Simulation summary

Within PBEsol, a (111)-oriented surface of B1 Rh6 Sc2 (Fm-3m, #225) (18.3 Å film) is found to have a work function φ of 4.7 eV.
A (001)-oriented surface of Ca8 Mg2 Rh1 (C2/m, #12) (13.4 Å film) was studied in PBEsol, where its work function φ equals 2.9 eV.
The (110) surface of Pt3AuZn2 (P4/mmm) (10.1 Å film) was studied in PBEsol, where its work function φ equals 5.1 eV.
A (100)-oriented surface of Ca2 Zn3 (Immm, #71) (6.6 Å film) was studied in PBEsol, where its work function φ equals 3.1 eV.
Within r²SCAN+rVV10, a (10-10)-oriented surface of Ni3 Pt1 (R-3m, #166) (6.8 Å film) is found to have a work function φ of 4.9 eV.
A (100)-oriented surface of As2 Ga5 P2 Sb1 (C2, #5) (4.5 Å film) was studied in PBEsol+D3(BJ) (remark: doubtful), where its work function φ equals 4.4 eV.
Within HISS, a (0001)-oriented surface of Mo2 Ta5 (R-3m, #166) (19.5 Å film) is found to have a work function φ of 3.6 eV.
Within HISS, a (100)-oriented surface of Bi4 Sc5 Se1 (I4/mmm, #139) (8.3 Å film) is found to have a work function φ of 3.7 eV.